DFT results

Compound  System  Theory  Remark  Defect concentration giving Δκ_L/κ_L,0 = −10% at room temperature [per cm³]  Defect concentration giving Δκ_L/κ_L,0 = −50% at room temperature [per cm³]
4H-silicon carbide  Mo incorporated on the Si sublattice, 4H structure, k site of the Si sublattice, defect charge +2, phonon-carrier scattering excluded, isotropic average  r²SCAN + T-matrix and Boltzmann transport  this method missed its lab check on dopants that give free carriers; the defect's scattering is probably a little low  2.2e+18  4.8e+19